- ordered W0.5Mo0.5S2 in P-6m2, no. 187, As_{S} defect (next to 3 W), substitution level 1/16: rev-vdW-DF2 (remark: doubtful: it includes the strain energy of another functional's geometry) substitutional energy 2.21 eV
- ordered Ge0.5SiSn0.5C in P3m1, no. 156, N_{C} defect (next to 4 Si), substitution level 1/8: LAK (remark: doubtful: it includes the strain energy of another functional's geometry) substitutional energy -1.09 eV
- TlGaTe2 (thallium gallium telluride) in I4/mcm, no. 140, Ge_{Ga} defect, substitution level 1/8: r²SCAN substitutional energy 1.28 eV
- Mg2CdZnS4 in I-42m, Cu substituting for Zn, under +1.2% of biaxial strain in the (001) plane, 1 in 4: SevenNet-0 (machine-learned potential) substitutional energy 1.60 eV
- CaCdF4 in R-3m, no. 166, Au_{Ca} defect, substitution level 1/4: PBE substitutional energy 9.95 eV
- Ga3AsSb2 in P3m1, no. 156, Te_{Sb} defect (site 1 of 2), substitution level 1/8: PBE substitutional energy 0.07 eV
- 3C-silicon carbide, N_{C} defect, substitution level 1/16: LDA (remark: doubtful: it includes the strain energy of another functional's geometry) substitutional energy -1.57 eV
- ZrNbC2 in P4/mmm, no. 123, Pb_{Zr} defect, substitution level 1/8: PBE substitutional energy 8.08 eV
- Si2N2O in Cmc21, Ga substituting for Si, 1 in 12: PBE+D3 (remark: doubtful: it includes the strain energy of another functional's geometry) substitutional energy 3.97 eV
- rock-salt lead selenide, Cl_{Se} defect, substitution level 1/16: PBE substitutional energy -0.23 eV
- ordered AlAs0.5Sb0.5 in P2, no. 3, Si_{Al} defect (site 2 of 2), substitution level 1/12: PBEsol substitutional energy 1.46 eV
- Ga3PAs2 in P3m1, C substituting for P, 1 in 4: PET-OMat-S+D3(BJ) (machine-learned potential) substitutional energy 2.56 eV